Computed values

r²SCAN ΔSCF on r²SCAN+rVV10 geometries run on clean NiSi(010) surface (indexed in Pnma with b as the shortest axis), O atom (bonded to Mo, and to Si of the surface) of intact adsorbed MoOCl4, areal coverage of 0.89 per square nanometer (remark: not checked against measurements; the thin slab distorts; the surface is metastable, as it has a lower form; at best metastable, as a reacted form is lower) finished: O 1s CLS vs. Mo-bonded O in gas-phase MoOCl₄ (WF of the adsorbate-free surface added) = -3.83 eV, initial-state component of the O 1s binding energy shift with respect to O bound to Mo in gaseous MoOCl₄, vacuum-referenced by adding the adsorbate-free surface's work function = -1.64 eV, final-state term of ΔBE(O 1s) vs. O bonded to Mo in gas-phase MoOCl₄, after adding the work function Φ of the adsorbate-free surface = -2.19 eV
r²SCAN ΔSCF on r²SCAN+rVV10 geometries run on hydroxylated hexagonal La2O3(0001), with 10.0 OH per nm², surface O atom (bonded to 2 La, and to Zr of the adsorbate; level with the adsorbate-free surface's top heavy atom) beside the adsorbed product of the step O-H* + ZrCp(NMe2)3 → O-Zr(C5H5)(NMe2)2* + HNMe2, coverage 0.83 per nm² (remark: its lab check passed, but had no case like this; one of several forms of this termination; the surface is metastable, as it has a lower form; the substrate's O line converged slowly; the product may have lower forms; a little less sure, as it converged slowly) finished: O 1s chemical shift referenced to the substrate's own O 1s line = 0.62 eV, relaxation contribution to the O 1s chemical shift with respect to the substrate peak = 0.16 eV
r²SCAN ΔSCF run on amorphous In-Zn-O with In:Zn = 1:5, O atom (neighbours Zn at 1.94 Å (which has 4 O), Zn at 1.96 Å (4 O), Zn at 2.00 Å (4 O), In at 2.20 Å (6 O)), pristine structure from quench run 1 (remark: not checked against measurements; a learned potential made the glass) finished: core-electron binding energy shift ΔCEBE of O 1s from the O mean in the defect-free film = 0.18 eV
PBEsol ΔSCF on r²SCAN geometries run on amorphous Al₂O₃ layer between (001)-oriented TiN electrodes with an additional 5.2 oxygen atoms per square nanometre, O atom (bonded to 3 Al at 1.77 to 1.90 Å; 2.4 Å from the defect's centre; 4.1 Å into the amorphous Al2O3 from the electrode's outer plane) at an O vacancy (3.8 Å into the amorphous Al2O3 from the electrode's outer plane) in a stack (remark: atoms' shifts narrowly missed their lab check; one small model of the interface; the stack has a lower, rebuilt form; the shift's zero is unsure by a few tenths of an eV) finished: O 1s CLS vs. the mean BE 3–5.5 Å from the metal in defect-free a-Al₂O₃ = 0.84 eV, O 1s binding-energy shift excluding final-state screening, referenced to the average 3 to 5.5 Å from the metal in amorphous Al₂O₃ without the defect = 0.82 eV, final-state component of the O 1s CLS vs. the mean line in defect-free a-Al₂O₃ at 3–5.5 Å from the metal = 0.02 eV